Computed values

Q: What does r2SCAN meta-GGA give for a substitutional B impurity at the C site (B_C) (site 2 of 4) in NbSi3C4 (space group P3m1, trigonal) (1 of 16 replaced)?
A: The substitutional energy is 0.92 eV.